Q: What does r²SCAN+rVV10 with HSE06 band edges give for BAs(110) on top of MgB7(010)?
A: The valence-band edge of BAs above that of MgB7 is 0.198 eV and the conduction-band edge of BAs above that of MgB7 is -0.201 eV.

Q: What does r²SCAN+rVV10 give for K2PtS2(001) covered by V3Sb(100)?
A: The closest atomic contact across the interface is 2.62 Å and the dipole potential step across the interface is 2.82 eV.

Q: What does r²SCAN+rVV10 give for C2/m CuAl(001) on Pm-3m RbGeI3(110) (remark: this method failed a lab check: work of separation)?
A: The work per unit area to separate the interface into two free surfaces is 0.737 J/m2.

Q: What does r²SCAN+rVV10 give for ZnSnAs2(110) covered by Pd(110)?
A: The closest atomic contact across the interface is 2.43 Å and the dipole potential step across the interface is 0.0716 eV.

Q: What does r2SCAN give for an amorphous P2O5/4H-SiC gate stack (remark: a learned potential made the glass)?
A: The gate insulator density ρ_ins is 1.92 g/cc and the ion-clamped dielectric constant of the insulator is 1.99.

Task: estimate the r²SCAN+rVV10 result for ZnCl2(100) covered by cubic GeTe(111), fit 2.
Answer: work per unit area to separate the interface into two free surfaces 0.369 J/m2, closest atomic contact across the interface 2.50 Å and dipole potential step across the interface -1.60 eV

Task: estimate the r²SCAN+rVV10 with HSE06 band edges result for LaRhO3(100) on top of BP(110).
Answer: valence-band edge of LaRhO3 above that of BP -1.42 eV and conduction-band edge of LaRhO3 above that of BP -1.23 eV

Q: What does r²SCAN+rVV10 give for Mg3NF3(100) covered by AlSb(110)?
A: The work per unit area to separate the interface into two free surfaces is 0.742 J/m2, the closest atomic contact across the interface is 1.97 Å and the dipole potential step across the interface is 2.06 eV.

Task: estimate the r²SCAN+rVV10 with HSE06 band edges result for Pd(001)/Sr-ended SrSnO3(010).
Answer: n-type Schottky barrier 0.899 eV

Q: What does r²SCAN+rVV10 give for a VSe2 contact to monolayer MoTe2?
A: The work of separation without relaxation is 0.312 J/m2, the interfacial spacing is 3.57 Å, the work function Φ of the contact is 5.19 eV and the vacuum level shift on adding the 2D layer is -0.300 eV.

Task: estimate the r²SCAN+rVV10 result for P4/nmm Bi2OS2(001) on C2/m As2Te3(100).
Answer: work per unit area to separate the interface into two free surfaces 0.250 J/m2, closest atomic contact across the interface 3.46 Å and dipole potential step across the interface 0.102 eV

Q: What does r²SCAN+rVV10 give for Sr2SnS4(100) covered by AlNbO4(110)?
A: The work per unit area to separate the interface into two free surfaces is 1.06 J/m2, the closest atomic contact across the interface is 2.50 Å and the dipole potential step across the interface is 1.22 eV.